DFT results

Within DFT (r2SCAN), SnZr$_2$P (space group R3m) is found to have an average QTAIM charge of Zr of 1.43 e, an average QTAIM charge of Sn of -1.00 e and an average QTAIM charge of P of -1.86 e.

Within DFT (r2SCAN), LiNiPaSe3 (space group No. 11) is found to have an average QTAIM charge of Li of 0.90 e, an average QTAIM charge of Ni of 0.06 e, an average QTAIM charge of Pa of 2.02 e and an average QTAIM charge of Se of -0.99 e.

Within r2SCAN+rVV10, SnHg$_2$Cl$_2$ (space group R$\bar{3}$m) is found to have an average QTAIM charge of Hg of 0.02 e, an average QTAIM charge of Sn of 1.31 e and an average QTAIM charge of Cl of -0.68 e.

Within DFT (r2SCAN), HoB$_2$ (space group P6/mmm) is found to have an average QTAIM charge of Ho of 1.55 e and an average QTAIM charge of B of -0.77 e.

Sr2B5O9(OH)·H2O (space group P1) was studied in DFT (r2SCAN), where its average QTAIM charge of Sr equals 1.69 e, its average QTAIM charge of H equals 0.60 e, its average QTAIM charge of B equals 2.43 e and its average QTAIM charge of O equals -1.57 e.

Within r2SCAN+rVV10, C$_3$H$_7$NO$_2$ (space group P2$_1$2$_1$2$_1$) is found to have an average QTAIM charge of C of 0.75 e, an average QTAIM charge of H of 0.21 e, an average QTAIM charge of O of -1.28 e and an average QTAIM charge of N of -1.15 e.

MnC10O2N8H8 (space group P-1, No. 2) was studied in r2SCAN+rVV10, where its average QTAIM charge of Mn equals 1.64 e, its average QTAIM charge of C equals 0.89 e, its average QTAIM charge of O equals -0.65 e, its average QTAIM charge of N equals -1.26 e and its average QTAIM charge of H equals 0.10 e.

Within DFT (r2SCAN), Y$_4$LaS$_6$ (space group Cmcm) is found to have an average QTAIM charge of La of 1.87 e, an average QTAIM charge of Y of 1.82 e and an average QTAIM charge of S of -1.53 e.

Within DFT (r2SCAN), Ga$_3$IrLa$_4$ (space group Pmm2) is found to have an average QTAIM charge of La of 1.27 e, an average QTAIM charge of Ir of -1.82 e and an average QTAIM charge of Ga of -1.08 e.

LaKTe$_4$ (space group P4/nbm) was studied in r2SCAN+rVV10, where its average QTAIM charge of K equals 0.80 e, its average QTAIM charge of La equals 1.70 e and its average QTAIM charge of Te equals -0.63 e.

Within DFT (r2SCAN), LaPdGa2Al (space group I-4m2) is found to have an average QTAIM charge of La of 1.49 e, an average QTAIM charge of Pd of -0.98 e, an average QTAIM charge of Ga of -0.87 e and an average QTAIM charge of Al of 1.24 e.

Within DFT (r2SCAN), Sn$_2$Al$_2$Ba (space group P4/nmm) is found to have an average QTAIM charge of Ba of 1.27 e, an average QTAIM charge of Al of 0.66 e and an average QTAIM charge of Sn of -1.29 e.

Within DFT (r2SCAN), PtNa$_3$H$_4$ (space group Cmcm) is found to have an average QTAIM charge of Na of 0.80 e, an average QTAIM charge of Pt of -0.78 e and an average QTAIM charge of H of -0.41 e.

SnY$_2$Se (space group I4$_1$/amd) was studied in r2SCAN+rVV10, where its average QTAIM charge of Y equals 1.71 e, its average QTAIM charge of Sn equals -1.91 e and its average QTAIM charge of Se equals -1.51 e.

Within r2SCAN+rVV10, AuBaF (space group Cmcm) is found to have an average QTAIM charge of Ba of 1.57 e, an average QTAIM charge of Au of -0.71 e and an average QTAIM charge of F of -0.86 e.

SnGaSe$_2$ (space group I4/mcm) was studied in r2SCAN+rVV10, where its average QTAIM charge of Ga equals 1.03 e, its average QTAIM charge of Sn equals 0.56 e and its average QTAIM charge of Se equals -0.79 e.

Within r2SCAN+U, Mn$_4$La$_2$Ra$_2$O$_{11}$ (space group Cmmm) is found to have an average QTAIM charge of Ra of 1.60 e, an average QTAIM charge of La of 2.16 e, an average QTAIM charge of Mn of 1.76 e and an average QTAIM charge of O of -1.32 e.

CuFe$_4$Ti$_5$ (space group P4/mmm) was studied in DFT (r2SCAN), where its average QTAIM charge of Ti equals 1.26 e, its average QTAIM charge of Fe equals -1.29 e and its average QTAIM charge of Cu equals -1.12 e.

Within r2SCAN+U, VSc$_2$Li$_3$O$_6$ (space group P$\bar{1}$) is found to have an average QTAIM charge of Li of 0.90 e, an average QTAIM charge of Sc of 2.03 e, an average QTAIM charge of V of 1.88 e and an average QTAIM charge of O of -1.44 e.

Within DFT (r2SCAN), CrInAc$_2$S$_6$ (space group P2$_1$/c) is found to have an average QTAIM charge of In of 1.44 e, an average QTAIM charge of Cr of 1.43 e, an average QTAIM charge of Ac of 2.12 e and an average QTAIM charge of S of -1.19 e.

Within DFT (r2SCAN), Al$_6$Pt$_3$Ca (space group P2$_1$/m) is found to have an average QTAIM charge of Ca of 1.39 e, an average QTAIM charge of Pt of -4.00 e and an average QTAIM charge of Al of 1.77 e.

Pt$_2$BaAs$_2$ (space group C2/m) was studied in DFT (r2SCAN), where its average QTAIM charge of Ba equals 1.42 e, its average QTAIM charge of Pt equals -0.60 e and its average QTAIM charge of As equals -0.11 e.

Sc$_2$BrCl$_3$ (space group C2/m) was studied in r2SCAN+rVV10, where its average QTAIM charge of Sc equals 1.58 e, its average QTAIM charge of Br equals -0.72 e and its average QTAIM charge of Cl equals -0.81 e.

Within DFT (r2SCAN), NpScLi$_2$Se$_4$ (space group P2/m) is found to have an average QTAIM charge of Li of 0.91 e, an average QTAIM charge of Sc of 1.81 e, an average QTAIM charge of Np of 1.77 e and an average QTAIM charge of Se of -1.35 e.